DFT results

Bi5Cu2O12 (C2/m), neutral O vacancy defect (next to 2 Bi and 2 Cu), supercell size: 38 atoms, reference: pure elements
functional: r2SCAN
formation energy E_f: 0.51 eV

ordered Cd0.8Hg0.2Se0.2Te0.8 (Cm), neutral Hg-on-Cd antisite defect (next to 4 Te), supercell size: 30 atoms, reference: pure elements
functional: LDA
remark: doubtful: it includes the strain energy of another functional's geometry
formation energy E_f: 0.46 eV

Ga4ZnNi3Y2 (P-4m2), neutral Zn-on-Ni antisite defect (4-fold site), supercell size: 30 atoms, reference: pure elements
functional: SevenNet-l3i5 (machine-learned potential)
formation energy E_f: 0.19 eV

Co5Fe2Si (Pbam), neutral Co-on-Si antisite defect, supercell size: 32 atoms, reference: pure elements
functional: PET-OMat-S (machine-learned potential)
formation energy E_f: 1.72 eV

GaIn5P5Sb (Pmm2), neutral P vacancy defect (site 4 of 5), supercell size: 24 atoms, reference: pure elements
functional: PET-OMat-S (machine-learned potential)
formation energy E_f: 2.28 eV

La3Au8In3 (C2/m), neutral In-on-La antisite (18-fold site), 28-atom cell, from the pure elements
functional: r2SCAN+SOC
remark: doubtful: it includes the strain energy of another functional's geometry
formation energy E_f: 2.80 eV

ordered Mg0.5Zn1.5LaIn2 (P-4m2), neutral Zn-on-In antisite defect (site 1 of 3), supercell size: 30 atoms, reference: pure elements
functional: HSE06
remark: doubtful: it includes the strain energy of another functional's geometry
formation energy E_f: 0.23 eV

Au4LaCa3 (Im-3m), neutral La-on-Au antisite defect, supercell size: 32 atoms, reference: pure elements
functional: MACE-MPA-0 (machine-learned potential)
formation energy E_f: 2.53 eV

Ti7Nb3Ga3Sb3 (P-62m), neutral Ti vacancy (15-fold site), 32-atom cell, from the pure elements
functional: PET-OMat-S (machine-learned potential)
formation energy E_f: 1.58 eV

HfNbCSn (P-3m1), neutral Hf vacancy defect, supercell size: 32 atoms, reference: pure elements
functional: mBEEF
remark: doubtful: it includes the strain energy of another functional's geometry
formation energy E_f: 3.95 eV

Pb2FeLiO6 (R3), neutral O vacancy defect (next to 1 Fe), supercell size: 40 atoms, reference: pure elements
functional: LDA
remark: doubtful: it includes the strain energy of another functional's geometry
formation energy E_f: 2.14 eV

Sc3ZrGa12 (P4/mmm), neutral Ga vacancy (site 3 of 5), 32-atom cell, from the pure elements
functional: r2SCAN+rVV10
formation energy E_f: 0.70 eV

SrAg6As2 (P4/mmm), neutral Sr vacancy, 36-atom cell, from the pure elements
functional: r2SCAN
remark: doubtful
formation energy E_f: 3.90 eV

KCsSb3 (Fmmm), neutral interstitial Sb, supercell size: 30 atoms, reference: pure elements
functional: HSE06
remark: doubtful: it includes the strain energy of another functional's geometry
formation energy E_f: 0.92 eV

NiSiP2 (P-4m2), neutral P-on-Ni antisite defect, supercell size: 32 atoms, reference: pure elements
functional: PET-OMat-S (machine-learned potential)
formation energy E_f: 0.80 eV

NpAsS (P4/nmm), neutral H interstitial, 24-atom cell, from the pure elements
functional: r2SCAN
remark: doubtful: it includes the strain energy of another functional's geometry
formation energy E_f: 1.30 eV

AgMg2GeTe4 (I-42m), neutral Ag vacancy defect, supercell size: 32 atoms, reference: pure elements
functional: PET-MAD-S 1.6 (machine-learned potential)
formation energy E_f: 0.07 eV

ordered Cd0.625Zn0.375S0.875Se0.125 (P3m1), neutral S vacancy defect (site 6 of 7), supercell size: 48 atoms, reference: pure elements
functional: MACE-MPA-0 (machine-learned potential)
formation energy E_f: 2.44 eV

CoFe3Ta2 (R-3m), neutral O in an interstitial position, supercell size: 24 atoms, reference: pure elements
functional: HSE06
remark: doubtful: it includes the strain energy of another functional's geometry
formation energy E_f: -0.98 eV

LaCu2BiO2Te2 (P4mm), neutral O vacancy, 32-atom cell, from the pure elements
functional: r2SCAN+rVV10
remark: doubtful: it includes the strain energy of another functional's geometry
formation energy E_f: 4.32 eV

Sc4SbTe4 (C2/m), neutral Te vacancy (4-fold site), 27-atom cell, from the pure elements
functional: PBEsol
formation energy E_f: 3.30 eV

CdHg4S2Se3 (Imm2), neutral Cd-on-Hg antisite (site 2 of 4), 30-atom cell, from the pure elements
functional: BEEF-vdW
remark: doubtful: it includes the strain energy of another functional's geometry
formation energy E_f: -1.28 eV

CsSbCl6 (R-3), neutral Cs vacancy defect, supercell size: 32 atoms, reference: pure elements
functional: rMS-RPBEl
remark: doubtful: it includes the strain energy of another functional's geometry
formation energy E_f: 5.51 eV

W3Nb2TaC3 (P3m1), neutral W vacancy defect (site 1 of 3), supercell size: 36 atoms, reference: pure elements
functional: PBEsol
formation energy E_f: 3.88 eV